Calculated properties

- YInBi2 (space group P4/mmm), (110) surface, 8.8 Å film: DFT (LDA) (remark: doubtful) density of states within about 0.2 eV of the Fermi level 0.527 states/eV per atom